Computed values

With DFT (PBEsol), we obtain for PuRhGa (P-62m) (remark: not the ground state) a density of states within about 0.2 eV of the Fermi level of 2.458 states/eV per atom, a spin polarisation near the Fermi level of 70.36 % and a largest spin moment on one atom of 4.665 μB.